First-principles data

orthorhombic VNbO₄ (space group Cmmm, No. 65); PBE+rVV10L; density of states N(E) averaged over approximately E_F ± 0.2 eV: 0.545 states/eV per atom; spin polarization P close to the Fermi level: 82.52 %; largest on-site spin moment: 1.477 Bohr magnetons